DFT results

Q: What does PBEsol give for Ca3PbF8 [Pm-3m, No. 221] (+0.8% (001) biaxial strain)?
A: The elastic strain energy is 0.917 meV/atom and the mean in-plane normal stress in the tension-positive convention is 1.278 GPa.

Q: What does PBEsol+D3(BJ) give for Na3Li3TePo2 [Imm2, No. 44] (+2.25% [001] uniaxial strain)?
A: The elastic strain energy is 1.227 meV/atom and the σ (uniaxial, tension positive) is 0.633 GPa.

Task: estimate the PBEsol result for ordered In0.4Al0.6As0.6P0.4 [R3m, No. 160] (+0.5% (0001) biaxial strain).
Answer: elastic strain energy 0.551 meV/atom and mean in-plane normal stress in the tension-positive convention 0.737 GPa

Q: What does SCAN+rVV10 give for yttrium orthoaluminate (YAlO3) [Imma, No. 74] (-2% [100] uniaxial strain)?
A: The elastic strain energy is 5.156 meV/atom and the σ (uniaxial, tension positive) is -7.766 GPa.

Task: estimate the r²SCAN result for AlB2N3 [Imm2, No. 44] (biaxially strained by +2% in the (010) plane, cell otherwise fixed).
Answer: elastic strain energy 12.47 meV/atom and mean in-plane normal stress in the tension-positive convention 13.83 GPa

Task: estimate the rVV10 result for hexagonal GST-147 [P-3m1, No. 164] (+1.6% [1-100] uniaxial strain).
Answer: elastic strain energy 1.356 meV/atom and σ (uniaxial, tension positive) 0.829 GPa

Task: estimate the PET-MAD-S 1.6 (machine-learned potential) result for SrMgAg2In2 [P-3m1] (+1.5% shear strain between [1-100] and [0001]).
Answer: elastic strain energy 0.237 meV/atom and shear stress component 0.194 GPa

Q: What does PBEsol give for ordered Cd0.25Zn0.75S0.75Te0.25 [Cm, No. 8] (+1.5% [100] uniaxial strain)?
A: The elastic strain energy is 1.074 meV/atom and the σ (uniaxial, tension positive) is 1.025 GPa.

Task: estimate the vdW-DF2 result for AcSBr [P4/nmm, No. 129] (-1.2% [001] uniaxial strain).
Answer: elastic strain energy 1.136 meV/atom and σ (uniaxial, tension positive) -0.837 GPa

Q: What does rev-vdW-DF2 give for 3R-MoSe2 [R3m] (+1.5% uniaxial strain along [11-20])?
A: The elastic strain energy is 2.129 meV/atom and the σ (uniaxial, tension positive) is 2.274 GPa.

Task: estimate the r²SCAN+D3(BJ) result for titanium(IV) sulfide (TiS2) [P6_3mc, No. 186] (+2.4% (0001) biaxial strain).
Answer: elastic strain energy 11.99 meV/atom and mean in-plane normal stress in the tension-positive convention 3.981 GPa

Task: estimate the rigid-ion Morse (force field) result for Ba2Sn3O8 [C2/m, No. 12] (-1.5% (001) biaxial strain).
Answer: elastic strain energy 3.203 meV/atom and mean in-plane normal stress in the tension-positive convention -2.130 GPa

Task: estimate the r²SCAN result for CaPtPb2O6 [Cmmm, No. 65] (+4.5% axial strain along [100] at fixed cross-section).
Answer: elastic strain energy 19.75 meV/atom and σ (uniaxial, tension positive) 9.489 GPa

Task: estimate the r²SCAN+D3(BJ) result for 8H-ZnS [P63mc] (-3.6% biaxial strain in the (10-10) plane, other dimensions held).
Answer: elastic strain energy 31.89 meV/atom and mean in-plane normal stress in the tension-positive convention -7.908 GPa

Task: estimate the PBEsol result for wolframite-type gallium tantalate [P2/c, No. 13] (+1.2% (001) biaxial strain).
Answer: elastic strain energy 3.336 meV/atom and mean in-plane normal stress in the tension-positive convention 4.112 GPa

Q: What does AM05 give for digallium pentatelluride (Ga2Te5) [I4/m, No. 87] (-2.4% [001] uniaxial strain)?
A: The elastic strain energy is 3.237 meV/atom and the σ (uniaxial, tension positive) is -1.350 GPa.

Task: estimate the r²SCAN result for Rb2CaCl2I2 [I4/mmm, No. 139] (+1% (001) biaxial strain).
Answer: elastic strain energy 1.150 meV/atom and mean in-plane normal stress in the tension-positive convention 0.468 GPa

Task: estimate the r²SCAN+D3(BJ) result for TiP2O6F2 [P-3m1] (+1.5% biaxial strain in the (0001) plane).
Answer: elastic strain energy 4.507 meV/atom and mean in-plane normal stress in the tension-positive convention 3.796 GPa

Q: What does GAM give for ordered AlAs0.5Sb0.5 [P-4m2, No. 115] (-0.5% [110] uniaxial strain)?
A: The elastic strain energy is 0.153 meV/atom and the σ (uniaxial, tension positive) is -0.325 GPa.

Task: estimate the r²SCAN result for ordered Cd0.5Zn0.5Se0.5Te0.5 [R3m, No. 160] (+1.6% (10-10) biaxial strain).
Answer: elastic strain energy 3.476 meV/atom and mean in-plane normal stress in the tension-positive convention 1.320 GPa

Q: What does MACE-MPA-0 (machine-learned potential) give for zinc-blende Si0.5Ge0.5 [F-43m, No. 216] (+1% [110] uniaxial strain)?
A: The elastic strain energy is 0.752 meV/atom and the σ (uniaxial, tension positive) is 1.108 GPa.

Task: estimate the HISS result for Zn3Al [C2/m] (-1% biaxial strain in the (010) plane) (remark: doubtful: the k-mesh, or the interpolation on it, may be too coarse).
Answer: elastic strain energy 1.343 meV/atom and mean in-plane normal stress in the tension-positive convention -0.096 GPa

Q: What does MACE-MPA-0 (machine-learned potential) give for B20 PdAl (strained +1.5% in shear between [110] and [001])?
A: The elastic strain energy is 0.631 meV/atom and the shear stress component is 0.921 GPa.

Task: estimate the HSE06 result for Zn4OTe3 [P-43m, No. 215] (-1.5% (001) biaxial strain).
Answer: elastic strain energy 2.718 meV/atom and mean in-plane normal stress in the tension-positive convention -1.244 GPa